compound & functional & remark & thermochemical threshold at 0 K [eV] \\
\hline
the gas-phase dissociative ionization e⁻ + Si(GeH3)F3 → SiF3⁺ + GeH3 + 2 e⁻ & r2SCAN-D4//ωB97X-D3(BJ) & not checked against measurements & 12.44 \\